Computed values

Compound	Space group	Theory	Bulk modulus [GPa]
tetragonal La₃Ga₂AlCr₂O₁₂	I4̄2d	r²SCAN	164